Computed values

elementary step SiH2Cl* + * → SiH2* + Cl* on Mo(111)
functional: optB88-vdW//rev-vdW-DF2
remark: not checked against measurements
reaction energy (each species adsorbed separately): -0.75 eV

clean Sb-terminated Si(001)-(2×1), reaction Si (adatom) + Sb (top layer) → Si (top layer) + Sb (adatom) (an adatom's exchange into the top layer), surface cell area 2.36 nm²
functional: HSE06-D3(BJ)//r²SCAN+rVV10
remark: not checked against measurements
reaction energy: -0.19 eV
reaction energy (to the product, at the best site found): -0.32 eV

CH3NH* → CH3* + NH* on Ru(10-15)
functional: r²SCAN+rVV10//rev-vdW-DF2
remark: not checked against measurements
reaction energy (each species adsorbed separately): -0.56 eV

a-SiO2 with an OH site density of 4.1 sites/nm², reaction [C2H3O2]* + MoOCl4 → Cl* + [C2H3O2]MoOCl3 at a full inhibitor layer of acetic acid (bound by AcOH + OH* → C2H3O2* + H2O; 3.4 per nm²), 1.45 nm² surface unit cell
functional: optB88-vdW//r²SCAN+rVV10
remark: not checked against measurements; one patch of a glass that a learned potential made; the slab has a lower form
reaction energy (from the separated reactants to the adsorbed products): -0.54 eV
reaction energy (from the separated reactants to the separated products): 0.23 eV